Calculated properties

LAK on r2SCAN geometries run on low-density a-InGaZnO4 (ρ = 5.53 g/cm³), O atom (bonded to 2 Ga and 1 Zn; 3.45 Å from the defect) at an O vacancy (charge +2; the missing O was bonded to 2 In and 1 Ga; nearest metals In at 2.4 Å, In at 2.5 Å, Ga at 2.9 Å, Ga at 3.0 Å and Zn at 3.1 Å) (remark: such values missed their lab check; a learned potential made the glass) finished: C_Q(¹⁷O) = -4.71 MHz